Calculated properties

Compound, System, Theory, Remark, Result
In-Zn-O in the amorphous phase (In:Zn at. ratio 1:1), "O atom (neighbours Zn at 2.04 Å (which has 3 O), In at 2.10 Å (6 O), In at 2.15 Å (5 O); 2.36 Å from the defect) at an O vacancy with one H 2.2 Å away (charge -1; as H on metal; the missing O was bonded to 2 In and 1 Zn; the metals nearest to the vacant site are Zn at 1.7 Å, In at 1.7 Å, In at 1.9 Å, Zn at 3.1 Å and Zn at 3.5 Å)", LAK ΔSCF on r2SCAN geometries, "not checked against measurements; a learned potential made the glass; it may ionize in a larger cell; metals trap two of the electrons, and in HSE06 such forms are almost never as stable as charge +1; without the cell's charged background, about 0.2 eV higher per unit of positive charge", "O 1s chemical shift in binding energy, referenced to the average of all O sites in the defect-free film -0.60 eV"
amorphous In-Ga-Zn-O (In:Ga:Zn = 1:1:2), "O atom (neighbours Zn at 1.91 Å (which has 3 O), Ga at 1.92 Å (4 O), In at 2.22 Å (6 O), Zn at 2.30 Å (3 O); 2.72 Å from the defect) at an O vacancy holding one H (charge -1; as H on metal; the missing O was bonded to 1 In and 3 Zn; nearest metals Zn at 1.7 Å, In at 1.8 Å, Zn at 2.2 Å, Zn at 2.5 Å and Zn at 3.5 Å)", LAK ΔSCF on r2SCAN geometries, "not checked against measurements; a learned potential made the glass; it may ionize in a larger cell; metals trap two of the electrons, and in HSE06 such forms are almost never as stable as charge +1; without the cell's charged background, about 0.2 eV higher per unit of positive charge", "O 1s chemical shift in binding energy, referenced to the average of all O sites in the defect-free film 0.28 eV"
amorphous InGaZnO₄ with an amorphous SiO₂ overlayer (model #2), O atom (bonded to 1 C at 1.24 Å and 1 Zn at 1.97 Å with an angle of 144°; bonded to the added C; 4.6 Å into the amorphous InGaZnO4 from the interface) at C on O's site with added F (charge +5; 4.4 Å into the amorphous InGaZnO4 from the interface) in a stack, PBEsol ΔSCF on HSE06 geometries, atoms' shifts narrowly missed their lab check; one small model of the interface; includes a wider rearrangement of the stack; an unsure alignment; atoms move off their sites, "oxygen 1s binding energy minus its average over the interior of the amorphous InGaZnO₄ lacking the defect 2.31 eV; initial-state (IS) core-level shift ΔEIS of O 1s, with the mean binding energy inside the defect-free amorphous InGaZnO₄ taken as zero 1.35 eV; screening contribution to the O 1s binding-energy shift with respect to the average inside the a-InGaZnO₄ without the defect 0.96 eV"
bare GaN(101̄0) surface, "O atom (bonded to C) of intact adsorbed CO, adsorbed at a surface density of 1.01 × 10¹⁴ per cm²", PBEsol ΔSCF on r2SCAN+rVV10 geometries, not checked against measurements, O 1s binding energy shift relative to O bonded to C in gas-phase CO -6.65 eV
pristine Co(0001), "O atom (in ClMoO2; bonded to Mo, and to Co of the surface) of the adsorbed product of the step MoO2Cl2 → MoO2Cl* + Cl*, adsorbed at a surface density of 1.19 × 10¹⁴ per cm²", PBEsol ΔSCF on r2SCAN+rVV10 geometries, not checked against measurements; the product may have lower forms, "O 1s BE shift (after adding the work function of the surface without adsorbates, reference: O attached to Mo in MoO₂Cl₂ vapor) -3.13 eV"
"a-InGaZnO₄ (low density, 4.75 g/cc)", "O atom (neighbours In at 2.08 Å (which has 4 O), In at 2.10 Å (4 O), In at 2.17 Å (5 O); 2.58 Å from the defect) at an O vacancy holding one H (charge +1; as H on metal; the missing O was bonded to 2 In and 1 Ga; nearest metals Ga at 1.7 Å, In at 2.2 Å, In at 2.3 Å, Ga at 3.0 Å and Zn at 3.1 Å)", LAK ΔSCF on r2SCAN geometries, "not checked against measurements; a learned potential made the glass; without the cell's charged background, about 0.2 eV higher per unit of positive charge", "O 1s chemical shift in binding energy, referenced to the average of all O sites in the defect-free film -0.11 eV"
Si(111) with an overlayer of SiO₂ (model 2), O atom (bonded to 2 Si at 1.61 to 1.63 Å with an angle of 142°; 3.0 Å from the defect's centre; 1.3 Å into the amorphous SiO2 from the interface) at a Si dangling bond (backed by three O) (charge 0; spin moment 1 μB; 1.2 Å into the amorphous SiO2 from the interface) in a stack, HSE06 ΔSCF, atoms' shifts narrowly missed their lab check; one small model of the interface; the mean of any spin-split line, O 1s CLS vs. the same atom with the defect absent 0.00 eV
amorphous Al₂O₃ film on amorphous SiO₂, O atom (bonded to 3 Si at 1.76 to 1.78 Å; 4.3 Å from the defect's centre; 3.0 Å into the amorphous SiO2 from the interface) at an O vacancy (charge +2; 4.8 Å into the amorphous SiO2 from the interface) in a stack, HSE06 ΔSCF, atoms' shifts narrowly missed their lab check; one small model of the interface; atoms move off their sites, O 1s CLS vs. the same atom with the defect absent 2.69 eV